First-principles data

Crystal  System  Method  Remark  ¹⁷O quadrupole coupling constant (C_Q) [MHz]  EFG asymmetry parameter η
amorphous In-Ga-Zn oxide (In:Ga:Zn = 2:2:1)  O atom (bonded to 1 In, 1 Ga and 2 Zn at 1.85 to 2.21 Å), defect-free, quenched sample 3  r2SCAN meta-GGA  such values missed their lab check; a learned potential made the glass  -2.05  0.78